- HfSn2C3 (P3m1): WC formation energy 0.4 eV atom⁻¹
- Ga2SSe2 (Imm2): vdW-DF3-opt1 (remark: doubtful: it includes the strain energy of another functional's geometry) formation energy -0.6 eV atom⁻¹